First-principles data

Task: estimate the r2SCAN result for HfRhAl [P-62m].
Answer: resistivity times mean free path along worst axis 27.7 ×10⁻¹⁶ Ω m²

Q: What does r2SCAN give for Zn3PdY3 [Imm2]?
A: The volume is 22.1 Å³ per atom.